Within hybrid DFT (HSE06), rhombohedral ordered Mg$_{0.4}$Cd$_{0.4}$Hg$_{0.2}$Te (R3m) (-1.2% biaxial strain in the (0001) plane) is found to have an ε$_{zz}$ (z normal to the (0001) plane) of 0.954 %.
Within DD-r2SCANH, tetragonal RbLiHgSe$_2$ (I$\bar{4}$m2) is found to have a calculated smallest valence-to-conduction band gap at the same k-point of 1.872 eV.
Within SevenNet-0 (machine-learned potential), orthorhombic VAg$_3$Au (Cmcm) (remark: not the ground state) is found to have a volume of 17.0 Å^3/atom.
Within hybrid DFT (HSE06), orthorhombic ordered AuIn$_{0.5}$Ga$_{0.5}$O$_2$ (Pnnm) is found to have a calculated smallest valence-to-conduction band gap at the same k-point of 1.110 eV.
Within hybrid DFT (HSE06), bcc In is found to have a D(E) averaged from about 0.4 eV below to about 0.4 eV above E$_F$ of 0.422 states/eV per atom.
Within r2SCAN+SOC, orthorhombic SrLiIn$_4$Pd$_2$ (Immm) is found to have an E$_{form}$ of -0.61 eV atom⁻¹.
Within DFT (PBEsol), PtTe (R3m) is found to have a minimum optical phonon frequency ω$_{min}$ at the Γ point (imaginary modes negative) of 77.29 cm-1.
Within DFT (LDA), tetragonal CuMgZnAlS$_4$ (I$\bar{4}$) is found to have a hole effective mass (harmonic mean over directions) of 0.727 m0.
Ta4WRu3 (P4/mmm) was studied in DFT (PBEsol), where its volume equals 15.8 Å^3/atom.
VNb2Rh3 (P4/mmm) (on the lattice of TaNb2Rh3) was studied in DFT (PBEsol), where its minimum optical phonon frequency ω$_{min}$ at the Γ point (imaginary modes negative) equals 73.38 cm-1.
TiTaMnNi (F-43m) (on the lattice of TiTaMnIr) was studied in hybrid DFT (HSE06) (remark: without LO-TO splitting), where its maximum zone-center phonon frequency (no LO-TO splitting) equals 258 cm-1.
HfCuZn6 (P4/mmm) was studied in r2SCAN+rVV10, where its D(E) averaged from about 0.2 eV below to about 0.2 eV above E$_F$ equals 0.263 states/eV per atom.